Compound & Space group & Case & Theory & Remark & Formation energy [eV] \\
\hline
Zr3Cr8Al & P3m1 & neutral Cr vacancy (site 2 of 4), 36-atom cell, from the pure elements & GGA-PBEsol & - & 2.03 \\
monoclinic KHfO3 & C2/m & point defect V(O)× (3-fold site), 40-atom host supercell, chemical potentials taken from the elemental phases & r²SCAN & doubtful & 6.94 \\
Mo3Rh5 & Amm2 & neutral Mo vacancy (site 3 of 3), 32-atom cell, Mo-rich & GGA-PBEsol & - & 2.75 \\
trigonal CsScCdCl6 & P312 & point defect Cd(Cl)×, 27-atom host supercell, chemical potentials taken from the elemental phases & HSE & - & 4.35 \\
rhombohedral Mg2Rh3Ge2 & R-3m & point defect V(Ge)×, 28-atom host supercell, chemical potentials taken from the elemental phases & MACE-MPA-0 (machine-learned potential) & - & 2.45 \\
orthorhombic Pb2CdSnS4 & Pmm2 & point defect Sn(Pb)× (site 1 of 2), 32-atom host supercell, chemical potentials taken from the elemental phases & mBEEF & doubtful: it includes the strain energy of another functional's geometry & 0.39 \\
tetragonal MgZr2Al & P4/mmm & point defect V(Al)×, 36-atom host supercell, chemical potentials taken from the elemental phases & GGA-PBEsol & - & 3.18 \\
Heusler NbCo2Al & - & point defect Al(Nb)×, 32-atom host supercell, chemical potentials taken from the elemental phases & r²SCAN & - & 0.31 \\
cubic K2SCl6 & Fm-3m & point defect Cl(S)×, 36-atom host supercell, chemical potentials taken from the elemental phases & MS-PBEl & doubtful: it includes the strain energy of another functional's geometry & 3.24 \\
triclinic Pb4Cd3S5Te2 & P1 & point defect V(Cd)× (site 3 of 3), 28-atom host supercell, chemical potentials taken from the elemental phases & DFT-LDA & doubtful: it includes the strain energy of another functional's geometry & 1.86 \\
Co2Pt & Pnma & neutral Co vacancy (site 2 of 2), 24-atom cell, Co-rich & MACE-MPA-0 (machine-learned potential) & - & 1.44 \\
hexagonal YRh2Sn & P6_3/mmc & point defect Rh(Y)×, 32-atom host supercell, chemical potentials taken from the elemental phases & PET-OMAD-S (machine-learned potential) & - & 3.01 \\
hexagonal BaAuGe & P6_3/mmc & point defect Au(Ge)×, 24-atom host supercell, chemical potentials taken from the elemental phases & HSE & doubtful: it includes the strain energy of another functional's geometry & -0.17 \\
monoclinic MgAg3 & C2/m & point defect Mg(Ag)× (site 3 of 3), Ag-rich case, periodic cell with 32 atoms & vdW-DF-C09 & doubtful: it includes the strain energy of another functional's geometry & 0.52 \\
tetragonal PdCuIn4 & I422 & point defect V(Cu)×, 24-atom host supercell, chemical potentials taken from the elemental phases & WC & doubtful: it includes the strain energy of another functional's geometry & 0.49 \\
monoclinic Ba2Zr6O13 & C2/m & point defect Li(i)×, 42-atom host supercell, chemical potentials taken from the elemental phases & HSE & doubtful: it includes the strain energy of another functional's geometry & 0.60 \\
tetragonal CoPd2Ni9 & P4/mmm & point defect Pd(Ni)× (site 2 of 4), 48-atom host supercell, chemical potentials taken from the elemental phases & PET-OMat-S (machine-learned potential) & - & 0.14 \\
cubic V3Cr5 & Im-3m & neutral vanadium-on-Cr antisite (next to 2 Cr and 6 V), Cr-rich case, periodic cell with 32 atoms & rVV10 & doubtful: it includes the strain energy of another functional's geometry & 0.36 \\
monoclinic MgZnSe2 & Cm & point defect V(Zn)× (site 3 of 3), 24-atom host supercell, chemical potentials taken from the elemental phases & r2SCAN+D3(BJ)-ATM & doubtful: it includes the strain energy of another functional's geometry & 3.98 \\
Sc3SiS2 & Immm & neutral Si-on-S antisite, 30-atom cell, from the pure elements & r²SCAN & - & 3.09 \\
rhombohedral MgNi2AsO6 & R3 & point defect Cu(i)×, 40-atom host supercell, chemical potentials taken from the elemental phases & GGA-PBEsol & - & 2.49 \\
orthorhombic In5GaP5Sb & Pmm2 & point defect V(P)× (site 4 of 5), 24-atom host supercell, chemical potentials taken from the elemental phases & r²SCAN & - & 2.90 \\
hexagonal Zr6Al2P & P-62m & point defect V(Zr)× (11-fold site), 27-atom host supercell, chemical potentials taken from the elemental phases & HSE & doubtful: it includes the strain energy of another functional's geometry & 3.43 \\
tetragonal PbSn2SSe2 & I4/mmm & point defect V(S)×, 30-atom host supercell, chemical potentials taken from the elemental phases & DFT-LDA & doubtful: it includes the strain energy of another functional's geometry & 2.64 \\
tetragonal Ba2Ag4BiAs3 & P-4m2 & point defect Ag(As)× (4-fold site), 30-atom host supercell, chemical potentials taken from the elemental phases & HSE & doubtful: it includes the strain energy of another functional's geometry & 0.09 \\
Sc3ZnO & Pm-3m & neutral O vacancy, 40-atom cell, from the pure elements & r²SCAN & - & 7.48 \\
tetragonal Ba9SrCa2 & P4/mmm & point defect V(Ba)× (next to 4 Ba and 4 Ca), 24-atom host supercell, chemical potentials taken from the elemental phases & MACE-MPA-0 (machine-learned potential) & - & 0.96 \\
rhombohedral LaRh2CoGa4 & R-3m & point defect V(Rh)×, 32-atom host supercell, chemical potentials taken from the elemental phases & r2SCAN+SOC & doubtful: it includes the strain energy of another functional's geometry & 1.78 \\
Nb2WVS8 & Pmm2 & neutral Nb vacancy (site 2 of 2), 24-atom cell, from the pure elements & PET-OMat-S (machine-learned potential) & doubtful: it includes the strain energy of another functional's geometry & 4.92 \\
monoclinic BaLaNiBiO6 & Cm & point defect V(Ba)×, 40-atom host supercell, chemical potentials taken from the elemental phases & SCAN+rVV10 & doubtful: it includes the strain energy of another functional's geometry & 8.07 \\
Sr2Au4Ga3Al & P-4m2 & neutral Ga-on-Au antisite (site 1 of 3), 30-atom cell, from the pure elements & GGA-PBEsol & - & 0.21 \\
WRuCu2Al6 & Amm2 & neutral W-on-Cu antisite (14-fold site), 30-atom cell, from the pure elements & r2SCAN+D3(BJ)-ATM & - & 0.33 \\